DFT results

1. Al7GaP3As4Sb [Pm]: PBEsol+D3 (remark: doubtful: it includes the strain energy of another functional's geometry) enthalpy of mixing ΔH_mix from the Pm end members Ga8P3As4Sb and Al8P3As4Sb 2.552 meV atom⁻¹